CaF<sub>2</sub> [#136]
functional: PBE+D4
energy relative to the fluorite phase: 67.73 meV per atom

HfO<sub>2</sub> [#29]
functional: BLYP
energy relative to the fluorite phase: -77.00 meV per atom

monoclinic O<sub>2</sub>Zr
functional: SevenNet-0+D3(BJ) (machine-learned potential)
energy relative to the fluorite phase: -49.34 meV per atom

CoSi<sub>2</sub> [#191]
functional: WC
remark: doubtful: it includes the strain energy of another functional's geometry
energy relative to the fluorite phase: 809.5 meV per atom